Computed values

## tetragonal ordered FeS0.5Se0.5 in No. 99, two-dimensional structure, 3 ML
DFT (LDA) results
remark: doubtful
average DOS within approximately ±0.2 eV of the Fermi level: 0.633 states/eV per atom